r²SCAN predicts that the (110) facet of tetragonal GaAgGeSiP4 (space group #82) (remark: may be polar) has a surface energy of 0.83 J/m2.
GGA-PBEsol predicts that SrPo4Te3 (space group Pm-3m) has a formation energy of -0.41 eV/atom.
r2SCAN+rVV10 gives monoclinic NiPSe3 (nickel phosphorus triselenide) (space group #12) a magnetic moment of 0.00 μB/atom.
r2SCAN+rVV10 predicts that rhombohedral MgYLi4P3 (space group #160) has a volume of 16.7 Å³/atom.
As measured, HfN (Fm-3m) has a formation enthalpy of -1.9132 eV/atom (298.15 K). GGA-PBEsol gives hexagonal HfN (hafnium nitride) (space group #194) a formation energy of -1.87 eV/atom.
r2SCAN+rVV10 predicts that tetragonal NdSr3Ge4O12 (space group #123) has a contrast of the reflectance between polarisations at 633 nm of 0 points, a mean ε2 of the transitions between bands from 800 to 2500 nm of 0.1, a mean absorption of a small sphere in water from 700 to 1350 nm of 36.9 μm² per μm³ and a mean absorption of a small sphere in water from 400 to 700 nm of 1.1 μm² per μm³.
r²SCAN predicts that SrCuSi (space group P63/mmc) has a bulk modulus of 63 GPa.
r²SCAN gives rhombohedral Ta2Ti2SrBa2KO12 (space group #166) a theoretical band gap of 0.00 eV.